{"formula": "monoclinic ordered SnSTe₀.₂₅Se₀.₇₅", "sg": "Pm", "xc": "DFT-LDA", "remark": "doubtful: it includes the strain energy of another functional's geometry", "E_mix (ref. SnSSe and SnSTe, both Pmc21) [meV atom⁻¹]": 7.642}